First-principles data

Task: estimate the optB88-vdW//rev-vdW-DF2 result for the reaction Ru(C6H6)(chd)* → Ru(cyclo[CCHCHCHCHCH])(chd)* + H* on Ru(10-15) (chd: 1,3-cyclohexadiene) (remark: the same calculation in rev-vdW-DF2 missed its lab check; an adsorbate's ring lies on the surface, and has nearly left its metal).
Answer: activation barrier from the adsorbed reactant 0.28 eV

Q: What does optB88-vdW//rev-vdW-DF2 give for the reaction cyclo[C(CH3)(CHC(CH3)(O))OSi]* → SiOC(CH3)(CHC(CH3)(O))* on Rh(100) (remark: the same calculation in rev-vdW-DF2 missed its lab check; further bonds break past the saddle)?
A: The activation barrier from the adsorbed reactant is 1.29 eV.

Q: What does r2SCAN+rVV10//rev-vdW-DF2 give for the reaction Ir(MeCp)(cod)* → Ir(cyclo[CCH2CH2CHCHCH2CH2CH])(MeCp)* + H* on Ir(211) precovered with 1.1 (MeCp) per nm² (1.82 nm² cell, cod: 1,5-cyclooctadiene) (remark: the same calculation in rev-vdW-DF2 missed its lab check on clean surfaces' barriers; an adsorbate's ring lies on the surface, and has nearly left its metal)?
A: The activation barrier from the adsorbed reactant is 0.11 eV.

Q: What does RPBE//rev-vdW-DF2 give for the surface reaction Si3H8* → SiH3SiH2SiH2* + H* on silicon-terminated TaSi2(10-12) precovered with 3.9 N(CH3)2/nm² (slab cell with a surface area of 1.53 nm²) (remark: an adsorbed state may be short-lived; it may split as it lands; the surface itself rearranges; the layer rearranges into a higher form than its reference, and a lower one may exist; the reactant is unbound in this method, so this means little)?
A: The activation barrier from the adsorbed reactant is 1.93 eV.

Task: estimate the rev-vdW-DF2 result for MoOI2(ads) → MoI2(ads) + O(ads) on tetragonal MoSi2(110) (Mo/Si termination) (remark: this method missed its lab check).
Answer: activation barrier from the adsorbed reactant 1.06 eV

Task: estimate the RPBE//rev-vdW-DF2 result for the transfer of one hydrogen atom from Si2H6* to the surface, leaving SiH3SiH2*, on CoSi(100) (Co/Si-terminated, 3.4 preadsorbed CH2CHCH2/nm²) (slab cell with a surface area of 1.17 nm²) (remark: the layer rearranges into a higher form than its reference, and a lower one may exist; an adsorbed state may be short-lived; it may split as it lands).
Answer: activation barrier from the adsorbed reactant 0.11 eV

Q: What does RPBE//rev-vdW-DF2 give for the reaction SiH2I2* → SiH2I* + I* on Si-terminated tetragonal WSi2(112) precovered with 14.5 Si per nm² (1.24 nm² cell) (remark: the surface itself rearranges; the layer rearranges into a lower form than its reference; an adsorbed state may be short-lived; the barrier may be far too high, as the path may not begin at the reactant's lowest pose; the search may have missed a lower arrangement of the layer; the reactant is unbound in this method, so this means little)?
A: The activation barrier from the adsorbed reactant is 0.28 eV.

Task: estimate the RPBE//rev-vdW-DF2 result for the reaction Al(CH3CH(CH2)CH3)(acac)* → Al(acac)* + CH3CH(CH2)CH3* on Al-terminated Ni2Al3(10-11) (acac: acetylacetonate).
Answer: activation barrier from the adsorbed reactant 1.20 eV

Q: What does r2SCAN+rVV10//rev-vdW-DF2 give for the reaction Ni(iPr-amd)2* → Ni(CH3CH(CH3)NC(CH3)NC(CH3)CH3)(iPr-amd)* + H* on Al/Ni-terminated NiAl(110) precovered with 12.2 Al per nm² (1.64 nm² cell, iPr-amd: N,N'-diisopropylacetamidinate) (remark: the same calculation in rev-vdW-DF2 missed its lab check on clean surfaces' barriers; the surface itself rearranges)?
A: The activation barrier from the adsorbed reactant is 0.89 eV and the energy of the transition state relative to the gas-phase reactant is -2.55 eV.

Q: What does r2SCAN+rVV10//rev-vdW-DF2 give for HCHO(ads) → CH2(ads) + O(ads) on CoSi2(110) with mixed Co/Si termination (remark: the same calculation in rev-vdW-DF2 missed its lab check)?
A: The activation barrier from the adsorbed reactant is 0.58 eV and the energy of the transition state relative to the gas-phase reactant is -1.60 eV.

Task: estimate the rev-vdW-DF2 result for the reaction SiH3CH3* → SiH2CH3* + H* on Si-terminated MnP-type RhSi(011) (axes b < a < c) precovered with 8.8 CH3 per nm² (slab cell with a surface area of 1.58 nm²) (remark: this method missed its lab check on clean surfaces' barriers; the layer rearranges into a lower form than its reference; the layer has a lower arrangement that the search missed; the barrier may be too high, as the path starts above the reactants' lowest state; counts from the reactant's rearranged layer; the top may be too high, as its layer is in a higher form than the reactant's; the search may have missed a lower arrangement of the layer).
Answer: activation barrier from the adsorbed reactant 1.22 eV

Q: What does RPBE//rev-vdW-DF2 give for the step Mo((CH3)3CN)2(N(CH3)2)2* ⟶ Mo((CH3)3CN)2(CH3NCH2)(N(CH3)2)* + H* over Mo(110) bearing 4.6 × 10¹⁴ CO cm⁻² (slab cell with a surface area of 1.75 nm²)?
A: The activation barrier from the adsorbed reactant is 0.47 eV and the energy of the transition state less that on the clean surface, both relative to the gas is 0.28 eV.